Crystal  Space group  lab value  Functional  Remark  E_f [eV per atom]
GaAlSe3  Cc  -  DFT (PBE)  -  -0.71
CoNiGe2Si2  R3m  -  DFT (PBE)  doubtful: it includes the strain energy of another functional's geometry  -0.25
Y2Sc3InN6  Cm  -  PET-OMAD-S (machine-learned potential)  -  -1.60
orthorhombic RuB2  -  -  PW91  doubtful: it includes the strain energy of another functional's geometry  -0.27
Zr3GeSi2N8  Pm  -  DFT-LDA  -  -1.33
LiSc2Pt  Fm-3m  -  PET-OMAD-S (machine-learned potential)  -  -0.77
InGaTe2  R-3m  -  RPBE  doubtful: it includes the strain energy of another functional's geometry  -0.21
Ti3CoPd2Ge3  Amm2  -  DFT (PBE)  doubtful: it includes the strain energy of another functional's geometry  -0.60
HfZrSe2Te2  C2/m  -  PBE+D3(BJ)  -  -1.08
Ti4Ni4GeSi3  Pm  -  DFT (PBE)  doubtful: it includes the strain energy of another functional's geometry  -0.79
Cd5Zn3S4Se4  Cm  -  PBEsol+D3  -  -0.63
orthorhombic Ni3Sn2  -  Ni3Sn2 (phase not stated): formation enthalpy -155 kJ/mol (293 K)  DFT (r2SCAN)  doubtful: it includes the strain energy of another functional's geometry  -0.22
SnC3Si20  P3m1  -  DFT (r2SCAN)  doubtful: it includes the strain energy of another functional's geometry  0.23
wurtzite InAs  P63mc  InAs (F-43m): formation enthalpy -58.6 kJ/mol (298 K)  DFT (PBEsol)  -  -0.19
Sr2MgMoO6  I4/m  -  DFT (PBE)  -  -2.62
Mg2SnZrO6  I4/m  -  DFT (PBE)  doubtful: it includes the strain energy of another functional's geometry  -2.28